Calculations on hexagonal Al3ScC3 (P63/mmc, No. 194) (+2.25% biaxial strain in the (0001) plane) with r2SCAN yield an energy relative to the unstrained cell of 16.15 meV/atom and a mean in-plane stress, positive in tension of 9.604 GPa. Calculations on Zn2STe (P3m1) (at 1 GPa) with PBE yield a lattice constant a of 4.085 Å, a lattice constant c of 6.719 Å, a density of 4.966 g/cm³, a mean distance to the nearest neighbour of 2.429 Å, a shortest distance from S to its first shell of neighbours of 2.340 Å and a longest distance from S to its first shell of neighbours of 2.449 Å. Calculations on rhombohedral AuPd (R-3m, No. 166) with r2SCAN yield a density of states within about 0.2 eV of the Fermi level of 0.570 states/eV per atom and a mean Fermi velocity of 5.582 10⁵ m/s. With optB88-vdW, we obtain for tetragonal NbZrN2 (I41/amd, No. 141) (+3% biaxial strain in the (001) plane) (remark: doubtful: it includes the strain energy of another functional's geometry) an energy relative to the unstrained cell of -2.414 meV/atom. Calculations on orthorhombic Ti3ZrSi8 (Pmm2, No. 25) with PBE+SOC yield a density of states within about 0.4 eV of the Fermi level of 0.271 states/eV per atom. With rev-vdW-DF2, we obtain for h-BN (P63/mmc) (+1% uniaxial strain along [0001]) (remark: doubtful) a hole mass (harmonic mean over directions) of 0.987 m_e. Calculations on Ag2Li2Ta3NbO12 (R3) (-0.8% biaxial strain in the (0001) plane) with PET-OMat-S (machine-learned potential) yield a volume of 11.8 Å³ per atom. Calculations on rhombohedral Mo4W3 (R3m, No. 160) with PET-OMAD-S (machine-learned potential) yield a bulk modulus of 276 GPa. Calculations on trigonal Fe2Mn (P-3m1, No. 164) (-4.5% biaxial strain in the (0001) plane, other dimensions held) with r2SCAN yield a density of states within about 0.2 eV of the Fermi level of 1.445 states/eV per atom, a mean Fermi velocity of 3.242 10⁵ m/s, an energy relative to the unstrained cell of 116.3 meV/atom and a mean in-plane stress, positive in tension of -45.83 GPa. Calculations on ScInAl2N4 (Pm) (+1% biaxial strain in the (100) plane) with GW (G₀W₀@PBE) yield a theoretical band gap of 3.12 eV. With optB88-vdW, we obtain for hexagonal MoWS4 (P-6m2, No. 187) a bulk modulus of 58 GPa. With PBE, we obtain for SnSi3C2Ge2 (Cm) (-0.5% biaxial strain in the (001) plane) a volume of 16.8 Å³ per atom.